{"compound": "HfO2", "space_group": "Pca21", "system": "C on O's site next to interstitial H, charge +1, at a 3-fold site of O, C1 symmetry, local vibrational mode: the highest of 4, mainly a stretch of C-H", "method": "r²SCAN", "ν_anh(0→1) of the uncoupled mode [1/cm]": 2935, "first overtone ν02 (anharmonic) [1/cm]": 5751, "anharmonically corrected fundamental band position after H-to-D exchange [1/cm]": 2173, "ν(H)/ν(D) (anharmonic)": 1.351, "relative frequency shift due to anharmonicity Δν_anh/ν_harm [%]": -3.9}
{"compound": "rhombohedral lanthanum aluminate", "system": "H_i-N_O pair, charge 0, C1 symmetry, local vibrational mode: the highest of 2, mainly a stretch of N-H", "method": "r²SCAN", "ν_anh(0→1) of the uncoupled mode [1/cm]": 3429, "first overtone ν02 (anharmonic) [1/cm]": 6708, "anharmonically corrected fundamental band position after H-to-D exchange [1/cm]": 2528, "ν(H)/ν(D) (anharmonic)": 1.356, "relative frequency shift due to anharmonicity Δν_anh/ν_harm [%]": -4.1}